DFT results

Task: estimate the r²SCAN result for Na$_{2}$LiCoH$_{6}$ (space group No. 164) (remark: without LO-TO splitting).
Answer: ω$_{max}$(Γ) 1823 cm^-1

Q: What does MACE-MPA-0 (machine-learned potential) give for Ti$_{2}$WMn$_{3}$ (space group No. 123) (remark: without LO-TO splitting)?
A: The ω$_{max}$(Γ) is 295 cm^-1.